Calculated properties

With r2SCAN+U, scaled to measurement, we obtain for Na$_{3}$Sr$_{2}$LuW$_{4}$Re$_{2}$O$_{24}$ (I-4, No. 82) (ion: Mn2+) an energy of Mn²⁺'s emission from r2SCAN+U of 2.13 eV. Calculations on ZnBeF4 (P3121) with r2SCAN+U, scaled to measurement yield an energy of Mn²⁺'s emission from r2SCAN+U of 2.35 eV. With r2SCAN+U, scaled to measurement, we obtain for SrLaMgHfO$_{5}$F (P2$_{1}$, No. 4) an energy of Mn²⁺'s emission from r2SCAN+U of 1.59 eV. With r2SCAN+U, scaled to measurement, we obtain for Ca$_{4}$Nb$_{2}$O$_{9}$ (P2$_{1}$/c, No. 14) an energy of Mn²⁺'s emission from r2SCAN+U of 1.66 eV. Calculations on MgAs$_{2}$O$_{6}$ (P-31m, No. 162) with r2SCAN+U, scaled to measurement yield an energy of Mn²⁺'s emission from r2SCAN+U of 2.01 eV. Calculations on Sr3AlO4F (I4/mcm) with r2SCAN+U, scaled to measurement yield an energy of Mn²⁺'s emission from r2SCAN+U of 1.85 eV. Calculations on Ba$_{2}$Mg$_{3}$F$_{10}$ (C2/m, No. 12) with r2SCAN+U, scaled to measurement yield an energy of Mn²⁺'s emission from r2SCAN+U of 1.96 eV. With r2SCAN+U, scaled to measurement, we obtain for CaMgSnS$_{4}$ (Pnma, No. 62) an energy of Mn²⁺'s emission from r2SCAN+U of 1.63 eV.